Simulation summary

HSE06 on r2SCAN geometries predicts that an In atom (neighbours O at 2.10, 2.12, 2.13, 2.25 and 2.27 Å; nearest metal Ga at 3.09 Å; 4.74 Å from the defect) at an O vacancy (charge +1; the missing O was bonded to 1 In, 1 Ga and 1 Zn; nearest metals In at 1.9 Å, Zn at 2.3 Å, Ga at 2.6 Å, In at 3.0 Å and In at 3.2 Å) in amorphous mixed oxide of indium, gallium and zinc in the atomic proportions 2:3:1 (remark: not checked against measurements; a learned potential made the glass; this method's Ga and In couplings were 30 to 70% too small in two measured radicals; the isotropic part lacks core polarization; this form is never the stable one in HSE06) has an isotropic hyperfine parameter a for In-115 of 72.1 MHz, a smallest-magnitude principal value of the ¹¹⁵In hyperfine tensor of 70.8 MHz, an A$_{mid}$(¹¹⁵In) (hyperfine principal value of intermediate magnitude) of 71.0 MHz and a ¹¹⁵In hyperfine coupling tensor principal component (largest in magnitude) of 74.7 MHz.

LAK on r2SCAN geometries gives a Zn atom (bonded to 4 O; 3.48 Å from the defect) at an O vacancy (charge +2; the missing O was bonded to 1 Ga and 2 Zn; nearest metals Zn at 2.3 Å, Zn at 3.0 Å, Ga at 3.4 Å, Zn at 3.5 Å and Ga at 3.6 Å) in amorphous InGaZnO$_4$ (a-InGaZnO$_4$) (remark: such values missed their lab check; a learned potential made the glass; includes a lasting rearrangement of the glass) a ⁶⁷Zn quadrupolar coupling constant C_Q of 23.2 MHz.

B2GP-PLYP-D3(BJ)//ωB97X-D3(BJ) predicts that gaseous SeBr(NH2) (name: amidobromoselenium) (remark: not checked against measurements) has an IE_v of 8.89 eV, an adiabatic ionisation energy of 8.55 eV, a vertical first electron affinity of 0.18 eV, an EA (adiabatic, anion made up of loosely associated fragments) of 1.85 eV and a VDE of the anionic complex of weakly interacting fragments of 3.98 eV.

rev-vdW-DF2//r2SCAN+rVV10 gives the etch step *GaCl + HCl(g) → *GaCl-Cl + H (on 1 N) (HCl splitting its H-Cl bond) on GaN(0001), with three Cl for every four top Ga atoms (N site with initial N–Ga bond lengths of 1.93, 1.94, 1.95 and 1.98 Å, cell area 1.05 nm²) (remark: not checked against measurements; a higher saddle may lie on the way; a lower path may exist; the polar slab has an unscreened field; the saddle covers only a later part of the step; the saddle covers only part of the step) an E$_a$,rev of 0.98 eV.

r2SCAN-D4//PBE0-D3(BJ) gives the gas-phase reaction Ti(OMe)4 + H2O → Ti(OH)(OMe)3 + MeOH (remark: not checked against measurements) a ΔH_298K for the reaction of 11.6 kJ/mol.

rev-vdW-DF2 predicts that the reaction CCHCH2CHCCHCH2CO* → CCHCH2CHCCCH2CO* + H* on Ir(111) (remark: not checked against measurements) has an energy change of the surface reaction, each species adsorbed on its own of -0.06 eV.

HSE06 on r2SCAN geometries gives an In atom (neighbours O at 2.10, 2.16, 2.20, 2.21, 2.35 and 2.52 Å; nearest metal Zn at 3.12 Å; 4.36 Å from the defect) at an O vacancy (charge +1; the missing O was bonded to 1 In and 3 Zn; nearest metals Zn at 1.9 Å, Zn at 2.0 Å, Zn at 2.4 Å, In at 2.6 Å and Zn at 3.1 Å) in amorphous In-Zn oxide (In:Zn = 1:3) (remark: not checked against measurements; a learned potential made the glass; it may ionize in a larger cell; this method's Ga and In couplings were 30 to 70% too small in two measured radicals; the isotropic part lacks core polarization; this form is never the stable one in HSE06) an isotropic hyperfine parameter a for In-115 of 100 MHz, a smallest-magnitude principal value of the ¹¹⁵In hyperfine tensor of 100 MHz, an A$_{mid}$(¹¹⁵In) (hyperfine principal value of intermediate magnitude) of 100 MHz and a ¹¹⁵In hyperfine coupling tensor principal component (largest in magnitude) of 102 MHz.

rev-vdW-DF2//r2SCAN+rVV10 gives hexafluoroacetylacetone (enol) adsorbed on Si(100)-(2×1), with one H on each dimer atom (0.85 intact molecules per nm²) (remark: not checked against measurements; at best metastable, as a reacted form is lower in r2SCAN+rVV10) an E$_{ad}$ (negative values indicate attraction to the surface) of -0.34 eV.

r2SCAN + T-matrix and Boltzmann transport predicts that a H interstitial defect in c-BN (defect charge +1, concentration 1e20 cm⁻³, carrier-phonon scattering not included) (remark: this method missed its lab check on dopants that give free carriers; the defect's scattering is probably a little low; rough, as an atom is too loosely held to be harmonic) has a relative decrease in lattice thermal conductivity κ$_L$ at 300 K of 44 % and an additional thermal resistivity at 300 K of 0.98 m K/kW.

DD-r2SCAN gives a Co-for-Zr substitution in monoclinic ZrO$_2$ (P2$_1$/c) (ground-state structure at each charge state q) (remark: the supercell may bias an open shell's anisotropy; not checked against measurements) a strain derivative of the formation energy in charge state 0 under tensile biaxial strain in the (001) plane of 107 meV/% and a dE_f/dε (uniaxial stress ∥ [100], tensile ε > 0, q = 0) of 1 meV/%.

harmonic transition-state theory on RPBE//rev-vdW-DF2 gives CH$_3$CH$_2$CH$_2$CH$_2$* dissociation to CH$_3$CH$_2$CH$_2$CH* + H* on the NiAl(110) surface exposing both Al and Ni a log10(k$_f$/s⁻¹) at 200 °C of 5.3, a log10(k$_f$/s⁻¹) at 300 °C of 6.7, a log10(k$_f$/s⁻¹) at 400 °C of 7.6 and a log10 of the reverse rate coefficient in s⁻¹ per surface site at 300 °C, for unit coverages of the reacting species of 9.1.

binary-encounter-Bethe (BEB) theory on Hartree-Fock orbitals with an ωB97M-V threshold gives gaseous Si(O)H2 (name: dihydridooxosilicon) (remark: not checked against measurements) an electron kinetic energy at the ionisation cross-section peak (E$_{peak}$) of 76 eV.

DFT-PBEsol predicts that polar orthorhombic (Pca21) Hf0.5Zr0.5O2 with La on 12.5% of the cation sites and W on 6.25% of the cation sites (stress-free, one quasi-random Hf13Zr13La4W2O64 cell, single domain, axis 1 the long one and 3 along the polarization as counted from fluorite) (remark: not checked against measurements) has a d33 piezoelectric coefficient of -4.2 pm/V, a d31 piezoelectric coefficient of -5.8 pm/V, a d32 piezoelectric coefficient of 0.5 pm/V, a d15 piezoelectric coefficient of -3.7 pm/V, a d24 piezoelectric coefficient of 8.5 pm/V and a clamped-film piezoelectric coefficient d33,f along c of -5.65 pm/V.

transition-state theory on rev-vdW-DF2//r2SCAN+rVV10 gives the reaction Ru(EtCp)2 → C14H17Ru* + H* (by C-H scission, and then H2O leaves to the gas; Ru(EtCp)2 = bis(ethylcyclopentadienyl)ruthenium) at a full inhibitor layer of aniline (bound by aniline + OH* → C6H6N* + H2O; 4.2 per nm²), less one molecule per cell, on Cu2O(100) with 5.6 bridging OH per nm² (a model of copper's native oxide) (1.43 nm² cell, gas at 10 Pa) (remark: not checked against measurements; an unconfirmed saddle; with estimated vibrations) a log10 of the net rate per site in s⁻¹ at 150 °C, ignoring competing reactions of -15.3, a log10 of the net rate per site in s⁻¹ at 250 °C, ignoring competing reactions of -11.8 and a log10 of the net rate per site in s⁻¹ at 350 °C, ignoring competing reactions of -9.5.

optB88-vdW//r2SCAN+rVV10 predicts that the reaction HfCp(NMe2)3 → C11H22HfN3* + H* (by C-H scission; HfCp(NMe2)3 = (cyclopentadienyl)tris(dimethylamido)hafnium) on clean (0001) facet of Ru (1.01 nm² surface unit cell) (remark: not checked against measurements) has a ΔE$_{rxn}$ (separated reactants → adsorbed products) of -3.07 eV.

r2SCAN+rVV10 gives the etch reaction MgF2(s) + HNMe2(g) → MgF(NMe2)(g) + HF(g) of MgF$_2$ (bulk) (P42/mnm) an overall energy of reaction per atom etched of 5.83 eV.